Simulation summary

compound & space group & case & theory & remark & result \\
\hline
layered lithium niobite & - & Ti substituting for Nb (Ti_Nb), 25% Ti-doped & TPSS & - & net spin moment of the cell 0.980 μB; largest spin moment on one atom 0.588 μB \\
Zn2MgO3 & P3m1 & N substituting for O (N_O) (next to 3 Mg and 1 Zn), 8.33% N-doped & GGA-PBEsol & - & net spin moment of the cell 1.001 μB; largest spin moment on one atom 0.237 μB \\
NbTaO5 & Pmm2 & neutral interstitial H atom (H_i), 28 atoms per supercell & GGA-PBE & - & net spin moment of the cell 1 μB; largest spin moment on one atom 0.364 μB \\
Al2InN3 & Cm & neutral In monovacancy (V_In) (site 1 of 2), 36 atoms per supercell & GGA-PBE & - & net spin moment of the cell 3.001 μB \\
α2-trititanium aluminide & - & Mn substituting for Ti (Mn_Ti), 1-in-18 replacement & revPBE & doubtful: the moment doesn't fit the electron count, so bands are partly filled on this k-mesh & net spin moment of the cell 2.131 μB; largest spin moment on one atom 2.414 μB \\
AlGaInP3 & P3m1 & neutral native Al interstitial (Al_i), 24 atoms per supercell & PBE+D3(BJ) & doubtful & net spin moment of the cell 0.000 μB; largest spin moment on one atom 0.000 μB \\
GeSi2 & Cm & neutral Si vacancy (site 8 of 8), 36-atom cell & GGA-PBEsol & doubtful & net spin moment of the cell 0.250 μB; largest spin moment on one atom 0.026 μB \\
MgCdZn4O6 & P1 & neutral F interstitial, 24-atom cell & mBJ & - & net spin moment of the cell 1 μB; largest spin moment on one atom 0.161 μB \\
Cd4S3Te & P3m1 & Sb substituting for S (site 2 of 3), 1 in 12 & WC & doubtful: the moment doesn't fit the electron count, so bands are partly filled on this k-mesh & net spin moment of the cell 0.554 μB; largest spin moment on one atom 0.146 μB \\
ordered Mg0.5Zn0.5O & P4/mmm & neutral Zn monovacancy (V_Zn), 32 atoms per supercell & GGA-PBEsol & doubtful: the moment doesn't fit the electron count, so bands are partly filled on this k-mesh & net spin moment of the cell 0.512 μB; largest spin moment on one atom 0.053 μB \\
alpha-zinc chloride & - & Au substituting for Zn (Au_Zn), 1-in-10 replacement & r2SCAN+rVV10 & - & net spin moment of the cell 1 μB; largest spin moment on one atom 0.440 μB \\
ordered GaSe0.5S0.5 & P-6m2 & Sb substituting for Se (Sb_Se), 1-in-8 replacement & PBE+D3(BJ) & doubtful & net spin moment of the cell 0.333 μB; largest spin moment on one atom 0.073 μB \\
CoPtNiAl3 & C2/m & Ir substituting for Pt, 1 in 4 & GGA-PBE & doubtful & net spin moment of the cell 2.656 μB \\
LiMn2InTe4 & I-42m & neutral In-on-Mn antisite, 32-atom cell & optB88-vdW & doubtful: the moment doesn't fit the electron count, so bands are partly filled on this k-mesh & net spin moment of the cell 4.251 μB; largest spin moment on one atom 4.404 μB \\
bismuth tellurochloride (BiTeCl) & P63mc & Sb substituting for Te (Sb_Te), doped with 25% antimony, biaxially strained by +4.5% in the ordered crystal's own (0001) plane & r²SCAN & doubtful & net spin moment of the cell 0.255 μB; largest spin moment on one atom 0.065 μB \\
ordered Sn0.5Ge0.5C & P3m1 & Sb substituting for Ge (Sb_Ge) (site 1 of 2), 25% Sb-doped & GGA-PBEsol & doubtful & net spin moment of the cell 0.000 μB; largest spin moment on one atom 0.000 μB \\
rhombohedral B4C & R-3m & Ga substituting for C (2-fold site), 1 in 12 & GGA-PBEsol & doubtful & net spin moment of the cell 0.106 μB; largest spin moment on one atom 0.011 μB \\
SnZrSr2O6 & I4/m & K substituting for Sr (K_Sr), 1-in-6 replacement & GGA-PBE & doubtful: the moment doesn't fit the electron count, so bands are partly filled on this k-mesh & net spin moment of the cell 0.794 μB; largest spin moment on one atom 0.054 μB \\
inverse spinel cadmium indate & Imma & neutral Cd monovacancy (V_Cd), 28 atoms per supercell & GGA-PBEsol & - & net spin moment of the cell 2.001 μB; largest spin moment on one atom 0.203 μB \\
antifluorite Li2Se & Fm-3m & As substituting for Se, 1 in 16 & revPBE & - & net spin moment of the cell 1.001 μB; largest spin moment on one atom 0.220 μB \\
CsAsSe2 & P21/c & neutral As monovacancy (V_As) (site 1 of 2), 32 atoms per supercell & PBEsol+D3 & doubtful & net spin moment of the cell 0.333 μB; largest spin moment on one atom 0.122 μB \\
Hf2S3Se & P3m1 & neutral S vacancy (site 2 of 3), 24-atom cell & PBE+D3(BJ) & doubtful: the moment doesn't fit the electron count, so bands are partly filled on this k-mesh & net spin moment of the cell 1.124 μB; largest spin moment on one atom 0.125 μB \\
In2Sc5YN8 & R3m & neutral In monovacancy (V_In) (site 2 of 2), 48 atoms per supercell & r2SCAN+D3(BJ)-ATM & doubtful: the moment doesn't fit the electron count, so bands are partly filled on this k-mesh & net spin moment of the cell 1.625 μB; largest spin moment on one atom 0.236 μB \\
ordered Ge2.5Si0.5N4 & Pm & neutral N monovacancy (V_N) (site 6 of 8), 28 atoms per supercell & LAK & doubtful & net spin moment of the cell 0.475 μB; largest spin moment on one atom 0.115 μB \\